Simulation summary

| Formula | Space group | System | Theory | Result |
|---|---|---|---|---|
| stannite-type copper zinc tin selenide | - | P_Sn, 1 in 4 | DFT (r2SCAN) | a-axis lattice constant 5.671 Å; c 11.32 Å; average bond length at the dopant site (4 nearest neighbors) 2.430 Å; per-atom volume change ΔV/V_0 -1.589 % |
| two-layer pseudowollastonite (CaSiO3) | C2/c | Au substituting for Si (site 2 of 2), 1 in 6 | hybrid DFT (HSE06) | a-axis lattice constant 11.71 Å; b-axis length 7.034 Å; c 10.63 Å; average bond length at the dopant site (4 nearest neighbors) 1.960 Å; per-atom volume change ΔV/V_0 2.439 % |
| Sr3NBi | P63/mmc | - | DFT (r2SCAN) | a-axis lattice constant 7.330 Å; c 6.376 Å; density ρ 5.439 g/cm³; average nearest-neighbor distance 2.749 Å; minimum distance between any two atoms 2.519 Å |
| MgCu5 | P6/mmm | Mn_Mg, 1 in 6 | DFT (r2SCAN) | a-axis lattice constant 4.798 Å; c 4.069 Å; average bond length at the dopant site (6 nearest neighbors) 2.733 Å; per-atom volume change ΔV/V_0 -0.376 % |